[r2SCAN ΔSCF] cubic Cu2O in Pn-3m, sodium on the copper site complexed with zinc on the copper site, charge -1, atom: Zn with 2 O at 2.05 Å and 4 Cu at 2.44 to 2.62 Å, part of the defect (remark: such values missed their lab check, which had only other elements): initial-state Zn 2p binding-energy shift with respect to the Zn_Cu defect with charge +1 = -2.05 eV